Computed values

Br2 Cs2 F4 Zr1 in P4/mmm, tetragonal, +2% axial strain in the [001] direction
functional: PBEsol
strain energy: 0.554 meV/atom
σ (uniaxial, tension positive): 0.303 GPa

Pb5 S5 Se2 Sn2 in R3m, rhombohedral, (10-10) in-plane biaxial strain of +3%
functional: PBE
strain energy: 9.591 meV/atom
mean in-plane stress (negative in compression): 1.732 GPa

O4 Ti1 Zr1 in P2/c, monoclinic, (001) in-plane biaxial strain of -2.4%
functional: PBEsol
strain energy: 12.22 meV/atom
mean in-plane stress (negative in compression): -6.191 GPa

Ag1 Cu2 Ni1 in R3m, rhombohedral, -1% axial strain in the [0001] direction
functional: EAM (force field)
strain energy: 0.623 meV/atom
σ (uniaxial, tension positive): -1.485 GPa

h-BN in P63/mmc, hexagonal, -3% axial strain in the [11-20] direction
functional: rev-vdW-DF2
strain energy: 22.30 meV/atom
σ (uniaxial, tension positive): -26.96 GPa

C2 Si1 Ti1 in R3m, rhombohedral, +2.4% axial strain in the [0001] direction
functional: PBEsol
strain energy: 6.646 meV/atom
σ (uniaxial, tension positive): 7.795 GPa

Co3 Fe1 Ni3 Pd1 in P-4m2, tetragonal, [001] axis strained by +2.4%, remaining dimensions unchanged
functional: SevenNet-0 (machine-learned potential)
strain energy: 4.879 meV/atom
σ (uniaxial, tension positive): 5.540 GPa

S5 Se3 Zn8 in P3m1, trigonal, ε_biax = +3% in the (0001) plane, all other strains zero
functional: Stillinger-Weber (force field)
strain energy: 21.14 meV/atom
mean in-plane stress (negative in compression): 5.148 GPa

GaAlPSb in R3m, -1.5% biaxial strain in the (10-10) plane
functional: PBE
strain energy: 4.633 meV/atom
mean in-plane stress (negative in compression): -2.012 GPa

cubic Sc2O3 in Ia-3, cubic, under +2.25% shear between [001] and [110]
functional: PET-OMAD-S (machine-learned potential)
strain energy: 1.585 meV/atom
stress in shear: 1.921 GPa

Ba1 O3 Sr2 in P-3m1, trigonal, -1% axial strain in the [0001] direction
functional: rigid-ion Morse (force field)
strain energy: 0.359 meV/atom
σ (uniaxial, tension positive): -0.630 GPa

Hf1 Si4 Ti3 in Pm, monoclinic, ε_biax = +3% in the (001) plane, all other strains zero
functional: PET-MAD-S 1.6 (machine-learned potential)
strain energy: 28.17 meV/atom
mean in-plane stress (negative in compression): 9.226 GPa

Nb1 P1 in I41md, tetragonal, (110) in-plane biaxial strain of -0.75%
functional: PBEsol
strain energy: 2.669 meV/atom
mean in-plane stress (negative in compression): -3.508 GPa

As1 In2 N1 in P-4m2, tetragonal, (001) in-plane biaxial strain of -1%
functional: r2SCAN+rVV10
strain energy: 1.467 meV/atom
mean in-plane stress (negative in compression): -0.964 GPa

Co3 Ni2 Si10 in Immm, orthorhombic, (001) in-plane biaxial strain of -1.5%
functional: SevenNet-l3i5 (machine-learned potential)
strain energy: 3.978 meV/atom
mean in-plane stress (negative in compression): -3.398 GPa

Ge1 Sn1 in Imm2, orthorhombic, ε_biax = +2% in the (010) plane, all other strains zero
functional: PET-OMAD-S (machine-learned potential)
strain energy: 7.643 meV/atom
mean in-plane stress (negative in compression): 2.075 GPa